A surface Hf atom (bonded to 6 O, and to O of the adsorbate; 1.1 Å below the adsorbate-free surface's top heavy atom; one of 2 alike) beside intact adsorbed CO2 on hydroxylated monoclinic HfO2(001), with 7.6 bridging OH per nm² (coverage 0.95 per nm²) was studied in PBEsol ΔSCF on r2SCAN+rVV10 geometries (remark: its lab check passed, but had no case like this; its calibration, in a metal, may not carry over; a bond of the surface opens; less sure for a transition metal in a compound), where its Hf 4f7/2 core ionization energy (relative to the vacuum level of the surface with no adsorbate, calibrated using one experimental peak) equals 21.20 eV.